Computed values

Q: What does r2SCAN give for Hf3 Pt1 S4 Te4 (R3m, #160)?
A: The density is 7.037 g/cc, the average nearest-neighbor distance ⟨dNN⟩ is 2.571 Å, the cell parameter a is 7.698 Å, the lattice parameter c is 18.89 Å and the average Hf-site bond length (3 nearest neighbors) is 2.489 Å.

Q: What does r2SCAN give for Au1 In4 P2 (C2/m, #12)?
A: The density is 7.088 g/cc, the average nearest-neighbor distance ⟨dNN⟩ is 2.661 Å, the cell parameter a is 13.95 Å, the b-axis lattice constant is 3.967 Å, the lattice parameter c is 6.696 Å and the ∠(a, c) of the conventional cell is 114.7 degrees.

Q: What does PBEsol give for Heusler Ni2MnSn?
A: The density is 9.120 g/cc, the average nearest-neighbor distance ⟨dNN⟩ is 2.582 Å, the cell parameter a is 5.962 Å and the average Sn-site bond length (8 nearest neighbors) is 2.582 Å.
Measurements on it find a = 6.048 Å (L2_1 (Heusler)).

Q: What does HSE06 give for Cs1 O4 Os1 Rb1 (I-4, #82) (ordered I-4 structure with 78% unlike-atom pairs)?
A: The density is 4.022 g/cc, the average nearest-neighbor distance ⟨dNN⟩ is 2.110 Å, the cell parameter a is 6.742 Å and the lattice parameter c is 25.75 Å.

Task: estimate the r2SCAN result for Ga3 In2 N3 Sb2 (R3m, #160).
Answer: density 6.418 g/cc, average nearest-neighbor distance ⟨dNN⟩ 2.267 Å, cell parameter a 3.263 Å, lattice parameter c 60.98 Å and average N-site bond length (4 nearest neighbors) 2.023 Å

Q: What does r2SCAN give for Hf2MoGa2 (P4/mbm)?
A: The density is 11.25 g/cc, the average nearest-neighbor distance ⟨dNN⟩ is 2.588 Å, the cell parameter a is 6.909 Å, the lattice parameter c is 3.662 Å and the average Hf-site bond length (6 nearest neighbors) is 2.757 Å.

Q: What does r2SCAN give for Fe2 Mn1 Si1 (Pm-3m, #221) (remark: not the ground state)?
A: The density is 7.478 g/cc, the average nearest-neighbor distance ⟨dNN⟩ is 2.376 Å and the cell parameter a is 5.572 Å.

Q: What does HSE06 give for Ba1 O8 Pb1 Sc4 (F-43m, #216)?
A: The density is 5.264 g/cc, the average nearest-neighbor distance ⟨dNN⟩ is 2.181 Å, the cell parameter a is 9.372 Å and the average Pb-site bond length (4 nearest neighbors) is 2.362 Å.

Task: estimate the r2SCAN result for La2Mn2O5 (Pbam).
Answer: density 6.713 g/cc, average nearest-neighbor distance ⟨dNN⟩ 2.083 Å, cell parameter a 5.427 Å, b-axis lattice constant 10.77 Å, lattice parameter c 3.958 Å and average Mn-site bond length (4 nearest neighbors) 1.982 Å

Q: What does PBEsol give for Al1 Cu1 V1 (I4mm, #107)?
A: The density is 6.019 g/cc, the average nearest-neighbor distance ⟨dNN⟩ is 2.574 Å, the cell parameter a is 2.701 Å, the lattice parameter c is 10.70 Å and the average Cu-site bond length (12 nearest neighbors) is 2.621 Å.

Q: What does r2SCAN give for C5 Si2 Ta2 W1 (R3m, #160)?
A: The density is 8.895 g/cc, the average nearest-neighbor distance ⟨dNN⟩ is 1.972 Å, the cell parameter a is 3.194 Å, the lattice parameter c is 41.97 Å and the average Ta-site bond length (4 nearest neighbors) is 2.067 Å.

Task: estimate the PBEsol result for Te2 Tl1 (C2/m, #12).
Answer: density 7.806 g/cc, average nearest-neighbor distance ⟨dNN⟩ 2.945 Å, b-axis lattice constant 4.429 Å, lattice parameter c 10.81 Å, ∠(a, c) of the conventional cell 91.58 degrees and average Tl-site bond length (6 nearest neighbors) 3.159 Å

Q: What does HSE06 give for Ba3 O6 Pb2 Sr1 (P-3m1, #164)?
A: The density is 6.787 g/cc, the average nearest-neighbor distance ⟨dNN⟩ is 2.319 Å, the cell parameter a is 6.382 Å, the lattice parameter c is 7.004 Å and the average Pb-site bond length (3 nearest neighbors) is 2.136 Å.

Task: estimate the PBEsol result for Bi5 Cu4 U2 (I4/mmm, #139) (remark: not the ground state).
Answer: density 12.07 g/cc, average nearest-neighbor distance ⟨dNN⟩ 2.853 Å, cell parameter a 4.492 Å, lattice parameter c 24.20 Å and average distance from the Bi site to its first coordination shell 2.995 Å

Task: estimate the r2SCAN+D3(BJ) result for Ba1 Bi1 F6 (C2/m, #12).
Answer: density 5.950 g/cc, average nearest-neighbor distance ⟨dNN⟩ 2.220 Å, cell parameter a 6.742 Å, b-axis lattice constant 7.618 Å, lattice parameter c 5.087 Å and ∠(a, c) of the conventional cell 100.5 degrees

Q: What does r2SCAN give for Al1 As4 Ga6 N3 (R3m, #160)?
A: The density is 5.310 g/cc, the average nearest-neighbor distance ⟨dNN⟩ is 2.139 Å, the cell parameter a is 3.669 Å, the lattice parameter c is 63.35 Å and the average As-site bond length (4 nearest neighbors) is 2.369 Å.

Q: What does HSE06 give for Al4 As3 Sb1 (I-42m, #121)?
A: The density is 3.874 g/cc, the average nearest-neighbor distance ⟨dNN⟩ is 2.489 Å, the cell parameter a is 5.799 Å and the lattice parameter c is 23.18 Å.

Q: What does r2SCAN give for manganese aluminum (MnAl) (Pm-3m, #221) (under biaxial strain of -0.5% in the (110) plane)?
A: The density is 4.949 g/cc, the average nearest-neighbor distance ⟨dNN⟩ is 2.607 Å, the shortest bond length from Mn to its first coordination sphere is 2.607 Å, the maximum first-shell bond length around manganese is 2.620 Å and the strain along the (110) plane normal is 0.202 %.
In experiments on unstrained MnAl (τ (L1_0), P4/mmm), the density is 5.2 g/cm³.

Q: What does r2SCAN give for Ba4Rh2Au2CN (I4/mmm)?
A: The density is 7.655 g/cc, the average nearest-neighbor distance ⟨dNN⟩ is 2.584 Å, the cell parameter a is 8.138 Å, the lattice parameter c is 7.698 Å and the average Ba-site bond length (2 nearest neighbors) is 2.877 Å.

Q: What does r2SCAN give for C3 Mn2 V2 (C2/m, #12)?
A: The density is 5.889 g/cc, the average nearest-neighbor distance ⟨dNN⟩ is 1.997 Å, the cell parameter a is 9.747 Å, the b-axis lattice constant is 2.925 Å, the lattice parameter c is 4.984 Å and the ∠(a, c) of the conventional cell is 100.5 degrees.

Q: What does r2SCAN+rVV10 give for Hf2 S8 Ta1 V1 (P3m1, #156)?
A: The density is 5.724 g/cc, the average nearest-neighbor distance ⟨dNN⟩ is 2.481 Å, the cell parameter a is 3.489 Å, the lattice parameter c is 23.26 Å and the average V-site bond length (6 nearest neighbors) is 2.414 Å.

Q: What does r2SCAN give for Au1 Lu1 O2 (R-3m, #166)?
A: The density is 10.65 g/cc, the average nearest-neighbor distance ⟨dNN⟩ is 2.083 Å, the cell parameter a is 3.459 Å, the lattice parameter c is 18.24 Å and the average Au-site bond length (2 nearest neighbors) is 2.032 Å.

Task: estimate the r2SCAN result for Ir1 O6 Sn1 Sr2 (C2/m, #12).
Answer: density 7.538 g/cc, average nearest-neighbor distance ⟨dNN⟩ 2.103 Å, cell parameter a 9.800 Å, b-axis lattice constant 5.605 Å, lattice parameter c 5.715 Å and ∠(a, c) of the conventional cell 125.2 degrees

Q: What does PBEsol give for FePt3Pd12 (P4/mmm)?
A: The density is 13.76 g/cc, the average nearest-neighbor distance ⟨dNN⟩ is 2.713 Å, the cell parameter a is 3.865 Å, the lattice parameter c is 15.49 Å and the average Pd-site bond length (12 nearest neighbors) is 2.735 Å.

Task: estimate the r2SCAN result for Bi2 Cs1 Ge2 K1 (P3m1, #156).
Answer: density 5.581 g/cc, average nearest-neighbor distance ⟨dNN⟩ 3.083 Å, cell parameter a 4.318 Å, lattice parameter c 13.55 Å and average Bi-site bond length (3 nearest neighbors) 2.836 Å

Q: What does r2SCAN give for Be3 Cd5 Se6 Te2 (R3m, #160)?
A: The density is 5.299 g/cc, the average nearest-neighbor distance ⟨dNN⟩ is 2.482 Å, the cell parameter a is 4.137 Å, the lattice parameter c is 83.61 Å and the average Be-site bond length (4 nearest neighbors) is 2.419 Å.

Task: estimate the r2SCAN result for Pb3ZrNb2O9 (Cm).
Answer: density 8.338 g/cc, average nearest-neighbor distance ⟨dNN⟩ 2.124 Å, cell parameter a 10.13 Å, b-axis lattice constant 5.812 Å, lattice parameter c 7.049 Å and ∠(a, c) of the conventional cell 90.40 degrees

Task: estimate the HSE06 result for Si1 Sn1 (P3m1, #156).
Answer: density 4.512 g/cc, average nearest-neighbor distance ⟨dNN⟩ 2.597 Å, cell parameter a 4.240 Å, lattice parameter c 34.71 Å and average Sn-site bond length (4 nearest neighbors) 2.599 Å

Task: estimate the PBEsol result for Fe1 Li2 O4 (Cmcm, #63) (remark: not the ground state).
Answer: density 3.022 g/cc, average nearest-neighbor distance ⟨dNN⟩ 1.753 Å, cell parameter a 5.582 Å, b-axis lattice constant 8.443 Å, lattice parameter c 6.236 Å and average distance from the Li site to its first coordination shell 2.075 Å

Task: estimate the r2SCAN result for Pt5 Ta1 (P-62m, #189).
Answer: density 20.56 g/cc, average nearest-neighbor distance ⟨dNN⟩ 2.793 Å, cell parameter a 4.870 Å, lattice parameter c 4.547 Å and average Ta-site bond length (12 nearest neighbors) 2.805 Å

Task: estimate the r2SCAN result for Cu2SnS2Te (Imm2).
Answer: density 5.363 g/cc, average nearest-neighbor distance ⟨dNN⟩ 2.378 Å, cell parameter a 4.034 Å, b-axis lattice constant 11.89 Å, lattice parameter c 5.648 Å and average Sn-site bond length (2 nearest neighbors) 2.441 Å

Q: What does r2SCAN give for Ba1 Cl6 Ni1 (R-3m, #166)?
A: The density is 3.478 g/cc, the average nearest-neighbor distance ⟨dNN⟩ is 2.352 Å, the cell parameter a is 9.295 Å, the lattice parameter c is 7.824 Å and the average distance from the Cl site to its first coordination shell is 2.233 Å.